Computed values

Lithium at the zinc position (Li(Zn)) in wurtzite ZnO (charge state -1, C_3v symmetry) was studied in PBEsol at r2SCAN's lattice, where its mean distance from Li to 4 O neighbours (for the defect's Li) equals 1.971 Å.